| Compound | Symmetry | System | Theory | Remark | Result | lab value |
|---|---|---|---|---|---|---|
| monoclinic KLi2SbSe3S | Cm | - | DFT-r2SCAN | without LO-TO splitting | ω_max(Γ) 367 cm⁻¹ | - |
| orthorhombic Mg3MoP4 | Pmn21 | +1% uniaxial strain along [100] | DFT-HSE06 | - | computed direct band gap 1.492 eV; strain-induced change in total energy 0.319 meV atom⁻¹; tension-positive uniaxial stress 0.432 GPa | - |
| trigonal LaH2I | P-3m1 | +5.4% shear strain between [11-20] and [0001] | HSE06+BSE | - | real part of the complex refractive index at 589 nm with excitonic effects 2.563 | - |
| B2 cobalt monoaluminide | Pm-3m | - | DFT (LDA) | without LO-TO splitting | ω_max(Γ) 351 cm⁻¹ | - |
| cubic Rb2CdF6 | Fm-3m | - | WC | - | volume per atom 18 Å³/atom | - |
| Sn2ZrF8 | C2/m | - | rVV10 | - | theoretical density 4.231 g cm⁻³; average distance from each atom to its closest neighbor 2.101 Å; lattice parameter a 10.37 Å; length of lattice vector b 7.701 Å; c-axis length 4.974 Å; ∠(a, c) of the conventional cell 108.3 ° | - |
| hexagonal ScRh3B2 | P6/mmm | - | SOGGA | - | computed bandgap energy 0.0 eV | - |
| orthorhombic La2PdZn | Amm2 | - | rev-vdW-DF2 | - | mean density of states in a window of roughly ±0.2 eV centred on E_F 1.054 states/eV per atom; Fermi velocity averaged over the Fermi surface 2.382 10⁵ m/s | - |
| monoclinic Al5Sb2As3 | Cm | - | DFT-r2SCAN | doubtful | hole effective mass (harmonic mean over directions) 0.255 m0 | - |
| rhombohedral In2Ga5N7 | R3m | - | DFT-PBEsol | - | incompressibility 167 GPa | - |
| monoclinic Cd4S3Te | Cm | - | HSE12s | - | computed direct band gap 1.323 eV | - |
| hexagonal Y3IrCu2Al3 | P-62m | - | PET-OMat-S (machine-learned potential) | - | incompressibility 86 GPa | - |
| gamma-titanium monoaluminide | - | - | BEEF-vdW | - | volume per atom 16 Å³/atom | - |
| NaHS | I4/m | - | DFT-PBEsol | - | lowest Γ-point phonon frequency excluding acoustic modes (imaginary reported as negative) 38.44 cm⁻¹; relative permittivity ε_r (electronic contribution, averaged over directions) 3.796; direction-averaged n(0) 1.948; optical anisotropy Δn (n_e − n_o) -0.145 | - |
| hexagonal SnCdSe2 | P63mc | - | sX-LDA | - | volume per atom 30 Å³/atom | - |
| trigonal WTaS3Se | P3m1 | - | r2SCAN-L | doubtful: it includes the strain energy of another functional's geometry | ΔH_f -0.8 eV/atom | - |
| hexagonal Hf2ZrVN4 | P-6m2 | - | DFT-r2SCAN | - | volume per atom 11 Å³/atom | - |
| moganite (SiO2) | C2/c | +1.5% biaxial strain in the (010) plane, other dimensions held | SCAN+rVV10 | - | computed bandgap energy 6.5 eV | unstrained SiO2 (amorphous, fused silica): band gap = 9.0 eV (298 K) |
| D019 MoIr3 | - | +1.5% biaxial strain in the (0001) plane, other dimensions held | TPSS | - | mean density of states in a window of roughly ±0.2 eV centred on E_F 0.632 states/eV per atom | - |
| monoclinic ZnAsS3 | C2/m | - | r2SCAN+D3(BJ) | - | lowest Γ-point phonon frequency excluding acoustic modes (imaginary reported as negative) 52.65 cm⁻¹ | - |
| hexagonal TaTiN2 | P-62m | - | MS2 | - | mean density of states in a window of roughly ±0.4 eV centred on E_F 0.595 states/eV per atom | - |
| orthorhombic Ga2NSb | Pmc21 | at 6 GPa | HSEsol+SOC | - | computed bandgap energy 0.0 eV | - |
| tetragonal MoVSi | P4/nmm | - | DFT-r2SCAN | - | ΔH_f -0.4 eV/atom | - |
| 1T-silicon ditelluride | P-3m1 | - | DFT-r2SCAN | - | phonon-induced electrical resistivity parallel to the basal plane at 300 K 70.22 μΩ cm; phonon-limited resistivity along the c axis at 300 K 1084 μΩ cm; electron-phonon mass enhancement parameter λ 0.985; electronic mean free path ℓ at 300 K 2.541 nm | - |